Computed values

Calculations on an atomically thin sheet of CoCrCl6 (cell parameters taken from TiCrCl6) with DFT-PBEsol yield a hole effective mass mh* harmonically averaged over directions of 2.438 m0 and a largest local magnetic moment (spin contribution) of 2.797 Bohr magnetons.

Calculations on TiSiO4 (P321) with MS2 (remark: doubtful) yield a hole effective mass mh* harmonically averaged over directions of 2.331 m0.

Calculations on CsRbCd2F6 (Fm-3m) (+2% uniaxial strain along [111], other dimensions held) with DFT-PBE (remark: doubtful) yield a hole effective mass mh* harmonically averaged over directions of 1.039 m0.

Calculations on GeBi2Sb2Te7 (P3m1, No. 156) with DFT (LDA) (remark: doubtful: the gap is so narrow that the bands may be inverted) yield a hole effective mass mh* harmonically averaged over directions of 0.048 m0.